Computed values

[MACE-MPA-0+D3(BJ) (machine-learned potential)] Ca2OsH6 in Fm-3m: cell volume per atom = 10 Å³/atom
[r2SCAN] ZrTi3Si8 in Amm2: cell length a = 7.178 Å, length of lattice vector b = 3.574 Å, length of lattice vector c = 13.89 Å
[SevenNet-0 (machine-learned potential)] Ca6SiGeO2 in Imm2: cell volume per atom = 21 Å³/atom
[LDA] TaMoSe3Te in P3m1, substitutional P on the Se site (PSe) (site 1 of 3), 1 in every 12 substituted: substitution energy = 1.0 eV
[PBE+D3(BJ)] In3GaSe3S in P3m1, P substituting for Se (site 2 of 3), under -1.5% of biaxial strain in the (0001) plane (on the ordered crystal's own axes), 1 in 12 (remark: doubtful: the moment doesn't fit the electron count, so bands are partly filled on this k-mesh): net spin magnetization integrated over the cell = 0.557 Bohr magnetons, maximum local spin moment = 0.061 Bohr magnetons
[vdW-DF2] MgYAg in P31m: density of electronic states g(E) within roughly 0.4 eV on either side of the Fermi level = 0.883 states/eV per atom
[PBE] (110)-oriented TiNbGe4 surface in F222, 4.4 Å thick layer: density of electronic states g(E) within roughly 0.2 eV on either side of the Fermi level = 0.428 states/eV per atom
[PBE] ZnSiO3 in C2/m: E_f = -2.0 eV/atom [measured: ZnSiO3 (phase not stated): formation enthalpy = -1260 kJ/mol (298 K)]
[PBE] CoZnO3 in R-3, Ga substituting for Zn, 1 in 8: net spin magnetization integrated over the cell = 7 Bohr magnetons, maximum local spin moment = 0.674 Bohr magnetons
[PBEsol] α-Sn in Fd-3m, (111) surface, 15.1 Å film, hydrogen-capped (remark: doubtful): density of electronic states g(E) within roughly 0.2 eV on either side of the Fermi level = 0.023 states/eV per atom
[PBE+D3] GeP in C2/m, sheet, 1 layer: directional harmonic mean hole mass ⟨1/mh*⟩⁻¹ = 0.561 m_e
[LDA] (010)-oriented CoCuSi2 surface in Pmc21, 11.5 Å thick layer (remark: doubtful: it includes the strain energy of another functional's geometry): γ_surf = 2.2 J/m²
[PBE] TlBiS2 in R-3m, (11-20) surface, 6.2 Å film: γ_surf = 0.5 J/m²
[HSE06] ZnCd3Te4 in P-43m: theoretical E_gap = 1.8 eV
[MACE-MPA-0 (machine-learned potential)] YPtZn in I4mm: softest optical mode frequency at q = 0 (negative if unstable) = 82.16 cm-1
[PBE] (001)-oriented RuNi3 surface in Pmmn, 8.6 Å thick layer: workfunction = 4.9 eV